DFT results

Q: What does PET-OMat-S (machine-learned potential) give for HgMn3Te4 (P-3m1) (remark: without LO-TO splitting)?
A: The top zone-centre optical mode is 184 cm⁻¹.

Q: What does SevenNet-l3i5 (machine-learned potential) give for Zn2PbGeO6 (R3) (remark: without LO-TO splitting)?
A: The top zone-centre optical mode is 591 cm⁻¹.

Task: estimate the GGA-PBE result for BaCaTi2O6 (R3m) (remark: without LO-TO splitting).
Answer: top zone-centre optical mode 789 cm⁻¹

Q: What does LDA give for ordered Mg0.2Cd0.8O (R3m) (remark: without LO-TO splitting)?
A: The top zone-centre optical mode is 591 cm⁻¹.